Computed values

CaGaSn in P6_3/mmc, hexagonal was studied in OFR2, where its D(E) averaged from about 0.4 eV below to about 0.4 eV above EF equals 0.156 states/eV per atom.
Within DFT (LDA), Y4Ir7Ge6 in Im-3m is found to have a D(E) averaged from about 0.4 eV below to about 0.4 eV above EF of 0.390 states/eV per atom.